DFT results

With r2SCAN+rVV10, we obtain for ZnIn2Te2S2 in P1 a valence-band separation Ev1 − Ev2 of 0.28 eV.